DFT results

cubic Ni4N, biaxially strained by +0.5% in the (110) plane by PBEsol → net moment 0.3 μB per atom